formula & space group & method & volume [A^3/atom] \\
\hline
CaAu$_2$Zn$_5$ & Immm, no. 71 & SevenNet-l3i5 (machine-learned potential) & 18.9 \\
Mg$_2$YPd & Cmcm, no. 63 & PET-OMat-S (machine-learned potential) & 22.2 \\
BaAg2SnTeS2Se & P1 & r²SCAN & 28.5 \\
Sc$_2$Ir$_3$RuAs$_4$ & C222, no. 21 & PBEsol & 16.7 \\
Sn$_2$MnTe$_4$ & C2/m, no. 12 & PBEsol & 28.9 \\
BaAg2HfSe4 & I222 & r²SCAN & 28.4 \\
VMo$_2$CrN$_4$ & P$\bar{6}$m2, no. 187 & r2SCAN+rVV10 & 9.0 \\
Mn$_5$FeGeGa & Amm2, no. 38 & PBEsol & 11.4 \\
Ga$_2$Al$_2$S$_2$TeSe$_3$ & P1, no. 1 & PBEsol & 24.8 \\
Sc$_3$GaAl$_2$N$_6$ & Cm, no. 8 & r²SCAN & 12.6 \\
Li2PdZnO4 & P2/m & PBEsol & 9.3 \\
IrB$_2$ & Pmmn, no. 59 & PET-OMAD-S (machine-learned potential) & 9.3 \\
LaInPo$_2$ & Amm2, no. 38 & vdW-DF & 36.6 \\
Ni$_3$AlZn$_2$Ga & C2/m, no. 12 & PBEsol & 12.9 \\
In2GaAl2P3Sb2 & C2 & HSE06 & 25.7 \\
Sc$_5$HfZn$_6$ & Cmmm, no. 65 & r²SCAN & 18.3 \\